DFT results

1. Co₈Ir(001) surface (I4/mmm, #139), slab thickness = 7.0 Å: BEEF-vdW work function 4.87 eV
2. Ti2MoGe2Si4 (C222), (001) surface, 19.6 Å film: PBEsol work function 3.80 eV
3. Al₃CuCa₂(101̄0) surface (P6₃/mmc, #194), slab thickness = 14.5 Å: PBEsol work function 3.00 eV
4. Pd4CuIn (C2/m), (100) surface, 12.5 Å film: r2SCAN work function 4.40 eV
5. Ru3Pt2Ni (Cm), (010) surface, 8.1 Å film: r2SCAN (remark: doubtful) work function 4.71 eV
6. Sn₄Pt₃(001) surface (C2/m, #12), slab thickness = 10.8 Å: r²SCAN+SOC work function 4.60 eV
7. In₂RhLa(001) surface (Cmcm, #63), slab thickness = 11.9 Å: HSE06 work function 3.91 eV
8. Fe₂WV, slab model of the (110) surface, film thickness ~8 Å: HSE06 work function 4.73 eV
9. ScLa₂, slab model of the (110) surface, around 10 angstroms thick, outermost lanthanum swapped out for yttrium: HSE06 work function 2.76 eV
10. CaAg2In (P63/mmc), (10-10) surface, 4.1 Å film: HSE06 (remark: doubtful) work function 3.22 eV
11. zirconium monotelluride, slab model of the (110) surface, film thickness ~10 Å: r2SCAN work function 3.87 eV
12. VCsS₂(100) surface (C2/c, #15), slab thickness = 10.2 Å: r2SCAN work function 3.08 eV
13. ScZrRuIr (F-43m), (110) surface, 4.5 Å film: r²SCAN+SOC work function 3.99 eV
14. Al₃Ga₈(100) surface (C2/m, #12), slab thickness = 8.5 Å: LDA (remark: doubtful: the cells may differ in a second way, such as a distortion that only some of them made, so their differences needn't come from the stated change) work function 4.48 eV
15. ZrCu₂S₃, arsenic substituting for sulfur (next to 2 Cu and 2 Zr) in a sheet, 1 in every 18 substituted: PBEsol (remark: doubtful) work function 5.52 eV
16. Pt₂Ti₂Mg(100) surface (P4/mbm, #127), slab thickness = 7.5 Å: PBEsol work function 4.19 eV
17. Sn₄Ir, slab model of the (100) surface, around 13 angstroms thick, outermost tin swapped out for gallium: MVS work function 4.34 eV
18. Sn₅Mg₂(100) surface (P4/mbm, #127), slab thickness = 15.6 Å: HSE06 work function 3.86 eV
19. Ga₂PdCaGe(100) surface (I4mm, #107), slab thickness = 4.1 Å: r2SCAN work function 3.67 eV
20. ReMoSe₄ (Pmmn, #59), freestanding sheet, 2-layer-thick film: MS-PBEl work function 4.11 eV
21. Ir3Co (P-6m2), (11-20) surface, 5.4 Å film: PBEsol work function 5.00 eV
22. Sn₃Ni₃Au(010) surface (Cm, #8), slab thickness = 10.0 Å: PBEsol work function 4.60 eV
23. IrCo2Ni (P-6m2), (11-20) surface, 3.9 Å film: r2SCAN work function 4.57 eV
24. MgScGa (Pnma), (001) surface, 8.3 Å film: PBEsol work function 3.96 eV